First-principles data

Within rev-vdW-DF2, the reaction Rh(C2H4)2(acac)* → Rh(C2H4)(acac)* + C2H4* on Rh(111) precovered with 11.4 Al per nm² (1.57 nm² cell, acac: acetylacetonate) (remark: this method missed its lab check on clean surfaces' barriers; the layer has a lower arrangement that the search missed; the barrier may be far too high, as the path may not begin at the reactant's lowest pose; the surface itself rearranges; the search may have missed a lower arrangement of the layer; the clean surface's value is doubtful; it binds differently on the clean surface) is found to have a difference in gas-referenced transition-state energy between the covered and clean surfaces (covered − clean) of -1.39 eV.
Within DD-PBE0 on HSE06 geometries, phosphorus-site germanium (Ge(P)) in indium phosphide (charge 0, spin 1/2, about C1 symmetry, nucleus: In with 3 P at 2.56 to 2.57 Å and 1 Ge at 2.57 Å, 2.57 Å from the atom with the most spin) (remark: sensitive to the k-mesh; the isotropic part lacks core polarization) is found to have an A_iso(¹¹⁵In) of -80.5 MHz and an anisotropic ¹¹⁵In hyperfine interaction constant b (A∥ = a + 2b) of -1.23 MHz.
an antiparallel bilayer of GaSe-type AlTe sliding from AbbA BaaB to AbbA CbbC stacking (sites lettered from the bottom, anions in capitals) was studied in DFT-LDA (remark: not checked against measurements; the LDA lacks long-range dispersion), where its interlayer binding energy (in AbbA BaaB stacking) equals 8.96 meV/Å².
Within RPBE ΔSCF on r²SCAN+rVV10 geometries, a Hf atom (in C6H18HfN3; bonded to 3 N, and to 2 O of the surface) of the adsorbed product of the step Hf(NMe2)4 → Hf(NMe2)3* + NMe2* on (110) surface of tungsten with a 2×1 superstructure of oxygen in threefold hollows at half-monolayer coverage (coverage 0.88 per nm²) (remark: not checked against measurements; the product may have lower forms; less sure for a transition metal in a compound) is found to have a ΔBE(Hf 4f7/2) + Φ(adsorbate-free surface), relative to Hf coordinated to 4 N in gaseous Hf(NMe2)4 of 0.36 eV.
Solute Ti atoms in nickel disilicide in Fm-3m (rich limits set by the pure elements or spontaneous vacancies, ignoring other compounds) was studied in RPBE on r²SCAN geometries (remark: the same calculation in r2SCAN missed its lab check; this route is in doubt), where its equilibrium activation energy for diffusion by the Ni vacancy mechanism, relative to its most stable site (Ni-rich limit) equals 6.17 eV and its equilibrium activation energy Q for diffusion via Ni vacancies in the Si-rich limit, measured from its lowest-energy site equals 3.83 eV.
Within r²SCAN + T-matrix and Boltzmann transport, tellurium-site antimony (Sb(Te)) in zinc telluride (charge -1, no free-carrier scattering, 1e20 defects/cm³) (remark: this method missed its lab check on dopants that give free carriers; the defect's scattering is probably a little low; the change in the bonds probably reaches beyond the atoms calculated) is found to have an average inverse relaxation time for phonon-defect scattering at 0.5 THz of 0.0050 ns⁻¹, an average inverse relaxation time for phonon-defect scattering at 1 THz of 0.26 ns⁻¹, an average inverse relaxation time for phonon-defect scattering at 1.5 THz of 8.1 ns⁻¹ and an average inverse relaxation time for phonon-defect scattering at 2 THz of 6.5 ns⁻¹.
The reaction SiH3* → SiH2* + H* (decomposition of an adsorbed fragment; the group's H moves to a surface N atom that is two bonds from its site, and its Si atom bonds to a surface In atom that is three or more bonds from its site) at two bonded surface atoms (In-H and N-SiH3) on otherwise clean InN(10-10) surface (1.61 nm² cell) was studied in rev-vdW-DF2//r²SCAN+rVV10 (remark: r2SCAN+rVV10 missed its lab check on barriers; other bonds change too; the product isn't quite the equation's), where its energy barrier of the reverse step equals 0.88 eV.
Within DFT (r2SCAN), a Ga atom (bonded to 4 O; 3.40 Å from the defect) (the lower in coupling of 2 such) at an O vacancy holding one H (charge -1; as H on metal; the missing O was bonded to 2 In, 1 Ga and 1 Zn; nearest metals In at 2.1 Å, Zn at 2.1 Å, Ga at 2.3 Å, In at 2.9 Å and Ga at 3.4 Å) in amorphous In-Ga-Zn oxide (In:Ga:Zn = 2:3:1) (remark: such values missed their lab check; a learned potential made the glass; it may ionize in a larger cell; metals trap two of the electrons, and in HSE06 such forms are almost never as stable as charge +1) is found to have a ⁷¹Ga NMR quadrupolar coupling parameter C_Q of -13.2 MHz and an electric field gradient asymmetry parameter of 0.73.
Within PBEsol on HSE06 geometries, oxygen-site sulfur (S(O)) in β-gallium oxide (charge +3, spin 1/2, on the O site with 3 Ga at a mean 1.91 Å, about C1 symmetry, nucleus: Ga with 3 O at 1.78 to 1.81 Å and 1 S at 2.36 Å, 2.36 Å from the atom with the most spin) (remark: this charge is never the stable one) is found to have a ⁶⁹Ga quadrupole coupling constant of 57.7 MHz and a local spin population from Voronoi analysis of 0.000 electrons.
Nitrogen-site platinum (Pt(N)) in vanadium nitride in P-6m2 (rich limits set by the pure elements or spontaneous vacancies, ignoring other compounds) was studied in RPBE on r²SCAN geometries (remark: not checked against measurements; may not be converged with the cell's size), where its dissolution energy of Pt from bulk Pt (V-rich) equals 6.89 eV and its dissolution energy of Pt from bulk Pt (N-rich) equals 8.84 eV.
A chlorine–arsenic defect pair (Cl(C)–As(Si)) in 4H-silicon carbide (on the hexagonal site of Si and the quasi-cubic site of C, net spin 1 μB at charge +3 and 0 μB at charge +2) was studied in HISS (remark: the pair isn't bound at some charges; other motions may carry the capture; such barriers missed their lab check, and real ones can be far lower), where its Marcus activation energy for electron capture by the defect in charge state +3 equals 1.58 eV.
Within TASK on r²SCAN geometries, Se-doped GaSb (F-43m, 6.25% of Sb sites substituted, 1.1×10²¹ cm⁻³) (periodic array of neutral dopants, at the undoped r2SCAN+rVV10 lattice, no spin-orbit coupling) (remark: the same calculation in HSE06 missed its lab check) is found to have a ΔE_BM (pristine host, rigid-band model, equal electron density) of 0.775 eV, an optical mass m_opt of the unperturbed host bands filled to the same electron concentration of 0.204 mₑ and an unscreened plasma energy E_p for an equal density of conduction electrons in the frozen band structure of the undoped crystal of 2.73 eV.
Within DFT (r2SCAN), an O atom (bonded to 2 In, 1 Ga and 1 Zn at 1.88 to 2.61 Å) in a-InGaZnO (In:Ga:Zn = 1:1:2) (defect-free, quenched sample 8) (remark: such values missed their lab check; a learned potential made the glass) is found to have a nuclear quadrupole coupling constant C_Q of ¹⁷O of 3.07 MHz and an electric field gradient asymmetry parameter of 0.16.
Within TASK, an O vacancy with added H and F near the interface of SiO2 on Si0.75Ge0.25(001) strained to Si (0.3 Å into the Si0.75Ge0.25 from interface 1) (remark: one site in one model; shallow levels aren't counted) is found to have a stable charge state for E_F from E_V to E_C in Si0.75Ge0.25 of 0.00 e.
An O atom (bonded to C and Si, and to Ge of the surface) of intact adsorbed Si(OEt)4 on unpassivated germanium (100) in the p(2×2) tilted-dimer structure (coverage 0.78 per nm²) was studied in HSE06 ΔSCF on r²SCAN+rVV10 geometries (remark: not checked against measurements), where its ΔE_B(O 1s) relative to O bound to C and Si in gaseous Si(OC₂H₅)₄ equals 0.36 eV.
Within DD-RSH-CAM, a phosphorus interstitial defect (P(i)) in aluminum arsenide (remark: a lower state may be missing; the guest may have taken a host atom's site; a charge may not be stable; this method missed its lab check) is found to have a charge-state transition level (+3/+1) referenced to the VBM of 0.16 eV and a charge-state transition level (+3/+1) under the CBM of 2.08 eV.
gaseous W(NtBu) (name: (tert-butylimido)tungsten) was studied in binary-encounter-Bethe (BEB) theory on G0W0 levels//ωB97X-D3(BJ) (remark: not checked against measurements), where its Maxwellian-averaged ionization rate coefficient at an electron temperature of 2 eV equals 2.2e-15 m³/s, its Maxwellian-averaged ionization rate coefficient at an electron temperature of 3 eV equals 1.1e-14 m³/s, its Maxwellian-averaged ionization rate coefficient at an electron temperature of 5 eV equals 4.6e-14 m³/s and its Maxwellian-averaged ionization rate coefficient at an electron temperature of 10 eV equals 1.8e-13 m³/s.
wz-GaN:Zn,Sn with 16.7% Zn and 16.7% Sn as percentages of all cation sites (stress-free, one quasi-random Ga32Zn8Sn8N48 cell, uniform polarization reversal through the layered hexagonal structure) was studied in r²SCAN+rVV10 (remark: not checked against measurements), where its energy barrier to polarisation reversal, ΔE_b equals 388.4 meV per formula unit, its relative energy of the reversed state (initial state = 0, dopants not redistributed) equals -2.9 meV per formula unit and its P_sp (half the switching charge along c) equals 128.5 μC/cm2.
Within hybrid DFT (HSE06), a zirconium–magnesium defect pair (Zr(Al)–Mg(Al)) in α-alumina (charge -1, spin 1/2, about C1 symmetry, nucleus: Zr with 6 O at 1.97 to 2.21 Å, part of the defect and with the most spin) (remark: hardly checked against measurements for such a metal; much of the isotropic part may be the PAW potential's error; the isotropic part is numerically unsure by about 3 MHz; the orbital term is left out, and may be large; the isotropic part lacks core polarization) is found to have a zirconium-91 principal hyperfine coupling (smallest in magnitude) of 104 MHz, a ⁹¹Zr principal hyperfine coupling constant of intermediate magnitude of 119 MHz and a ⁹¹Zr hyperfine interaction tensor eigenvalue of greatest magnitude of 193 MHz.
Within hybrid DFT (HSE06), a silicon–aluminum defect pair (Si(Hf)–Al(Hf)) in hafnium oxide in Pca2_1 (charge 0, spin 1/2, about C1 symmetry, nucleus: O with 1 Si at 1.66 Å and 2 Hf at 2.19 to 2.34 Å, 2.57 Å from the atom with the most spin) (remark: a lower, rearranged state exists; the electron may be partly the host's own) is found to have an isotropic ¹⁷O hyperfine constant A_iso of -15.7 MHz, an anisotropic ¹⁷O hyperfine coupling constant b (A∥ = a + 2b) of -10.5 MHz, an e²qQ/h for ¹⁷O of -4.48 MHz, an asymmetry parameter η of 0.34, a local spin population from Voronoi analysis of 0.058 electrons and an integrated s spin density inside the atomic PAW sphere of 0.002 electrons.
Within DFT (PBEsol), Hf0.5Zr0.5O2 with the tetragonal P42/nmc structure (clamped to the polar phase's (101) plane at -3% biaxial strain, in its own lowest orientation, one quasi-random Hf16Zr16O64 cell) (remark: not checked against measurements) is found to have a calculated VBM–CBM gap of 4.2 eV.
A hydrogen–zirconium defect pair (H(i)–Zr(Sc)) in cubic scandium oxide (charge 0, C1 symmetry, local vibrational mode: the highest of 3) was studied in DFT (r2SCAN), where its change in harmonic wavenumber upon deuteration at the defect's H site equals -399.8 cm⁻¹ and its harmonic isotopic frequency ratio ω_H/ω_D (D substituted for the H atom of the defect) equals 1.396.
Within hybrid DFT (HSE06), interstitial O near the interface of amorphous ZrO2 on amorphous SiO2 (0.6 Å into the amorphous ZrO2 from interface 1, bonded to 2 O at charge +2, bonded to 2 Si + 1 Zr at charge -2) (remark: one site in one model; the defect moves or rebonds away from this site; its depth differs with its charge; this method missed its lab check; includes rebonding) is found to have an E − E_V of amorphous ZrO2 for the vertical +2 → +1 transition of 4.93 eV, a lattice relaxation energy following the vertical +2 → +1 transition of 4.86 eV and a configuration-coordinate difference ΔQ between the +2 and +1 charge states of 18.2 amu^½ Å.
Within HSE06 on r²SCAN+rVV10 geometries, polar orthorhombic (space group No. 29) ZrO2 co-substituted with La (6.25% of cation sites) and Sc (6.25% of cation sites) plus compensating O-site vacancies (3.12% of O sites) (stress-free, one quasi-random Zr28La2Sc2O62 cell, lowest unconstrained path found for polarization reversal in 32 formula units) (remark: not checked against measurements; a more distorted form of the stress-free polar phase is lower; the saddle is unconfirmed) is found to have an energy barrier to polarisation reversal, ΔE_b of 11.4 meV per formula unit.
Within r²SCAN+rVV10, the etch step (*O)SiF3 + HF(g) + H2O(g) → *OH + H2O(g) + SiF4(g) (HF breaking the last Si-O back bond, with H2O as the proton's relay; once the site has reacted with 2 HF) on α-cristobalite SiO2(101) with 4.9 NH2 per nm² (1.63 nm² cell) (remark: not checked against measurements; a proton is already shared or passed in the adsorbed state; the surface is metastable, as it has a lower form) is found to have a co-adsorption energy of the two reactant molecules (negative if bound) of -1.34 eV.
Within PBEsol ΔSCF on HSE06 geometries, an N atom (bonded to 1 Al at 1.87 Å and 3 Ga at 1.93 to 1.99 Å; 3.3 Å from the defect's centre; 1.1 Å into the Al0.25Ga0.75N from the interface at the Ga face (0001) of GaN) at an N vacancy (charge -1; 1.6 Å into the GaN from the interface at the Ga face (0001) of GaN) in a stack of pseudomorphic Al0.25Ga0.75N on GaN(0001) (remark: atoms' shifts narrowly missed their lab check; one small model of the interface; the alloy is an ordered stand-in) is found to have a defect-induced shift in the N 1s binding energy of the same atom of -0.68 eV, a N 1s chemical shift due to initial-state effects, relative to the same atom in the defect-free system of -0.53 eV and a final-state contribution to the N 1s core-level shift relative to the same atom without the defect of -0.15 eV.
Within hybrid DFT (HSE06), interstitial O in amorphous In-Ga-Zn-O with an In:Ga:Zn atomic ratio of 5:1:6 (at a site where it rests at charge 0 as a peroxide ion, with O bonded to In at 2.17 Å, Zn at 2.21 Å, In at 2.55 Å, and O bonded to In at 2.13 Å, In at 2.38 Å, In at 2.41 Å) (remark: a learned potential made the glass; not checked against measurements, and a related check on crystals missed; one site in one model) is found to have a charge-state transition level (0/−2) referenced to the VBM of 1.32 eV.
the aqueous cleavage of the Si-O bond of Si(OH)F2-OH by HO2⁻ (keeping its O-O bond) (3 further explicit waters, etchant at 1 mol/L, associative path) was studied in r²SCAN-D4/SMD//B3LYP-D4 (remark: this method missed its lab check; the change with temperature is unreliable), where its common logarithm of the transition-state theory (TST) rate per bond per second in 1 molar etchant at 80 °C equals 0.6.
Within RPBE on r²SCAN geometries, Ti on W's site in WC in P-6m2 (remark: not checked against measurements; may not be converged with the cell's size) is found to have a solution energy of Ti relative to bulk Ti and bulk W of 0.16 eV.
the aqueous cleavage of the W-O bond of WO2(OH)-OWO2OH (a cluster model of WO3) by H3PO4 (6 further explicit waters, etchant at 1 mol/L, a path on which the metal first binds the new group) was studied in LC-ωPBE-D3(BJ)/SMD//B3LYP-D4 (remark: this method missed its lab check; the vibrations don't confirm a saddle; includes the metal's uptake of water; the metal may hold too few waters; forms with a further bridge, which can be much lower, were left out), where its Gibbs energy of the W–O cleavage transition state (TS2) at 25 °C measured from the reactants at infinite separation equals -27.5 kJ mol⁻¹.
A Ga atom (bonded to 5 O; 3.89 Å from the defect) at an O vacancy (charge 0; the missing O was bonded to 2 In and 1 Zn; nearest metals In at 1.9 Å, Zn at 2.3 Å, Zn at 2.6 Å, In at 2.7 Å and Zn at 3.2 Å) in a-InGaZnO (In:Ga:Zn = 2:1:2) was studied in DFT (r2SCAN) (remark: not checked against measurements; a learned potential made the glass; it may ionize in a larger cell; with the core hole its sign may differ), where its initial-state Ga 1s core-level binding energy shift relative to the Ga average in the defect-free film equals -0.30 eV and its Ga 1s binding energy shift in the initial-state approximation, relative to the same atom without the defect equals -0.15 eV.
Within DFT (r2SCAN), a Ga dangling bond (backed by three N) with added H near the interface of Si3N4 on the polar faces of GaN (0.6 Å into the GaN from interface 1, the Ga face, (0001), of GaN against Si3N4) (remark: one site in one model; a lower structure may be missing; not checked against measurements) is found to have an E_b vs. free H atom (E_F = E_v + E_g/2 in GaN, > 0 if bound) of 2.67 eV and an energy released on binding a free H atom with the Fermi level at the bottom of the GaN conduction band of 3.36 eV.